Calculated properties

We ran r2SCAN+rVV10 on the reaction AlMe3 → C3H8Al* + H* (by C-H scission; AlMe3 = trimethylaluminium) at a full inhibitor layer of (dimethylamino)trimethylsilane (bound by SiMe3(NMe2) → SiC5H14N* + ½ H2; 2.0 per nm²) on W (110), bare (1.48 nm² of surface per supercell) (remark: other bonds change too) and found that its reacting C-H distance at the transition state is 1.36 Å, its reacting H-W distance at the transition state is 2.22 Å and its reacting C-W distance at the transition state is 2.25 Å.
We ran r2SCAN+rVV10 on the reaction Ru(EtCp)(NC4H4) → C11H12NRu* + H* (by C-H scission; Ru(EtCp)(NC4H4) = (ethylcyclopentadienyl)(pyrrolyl)ruthenium) at a full inhibitor layer of bis(dimethylamino)dimethylsilane (bound by SiMe2(NMe2)2 → SiC6H17N2* + ½ H2; 1.9 per nm²) on bare Ru(0001) (1.57 nm² cell) (remark: an unconfirmed saddle) and found that its reacting C-H distance at the transition state is 1.49 Å, its reacting H-Ru distance at the transition state is 1.64 Å and its reacting C-Ru distance at the transition state is 2.05 Å.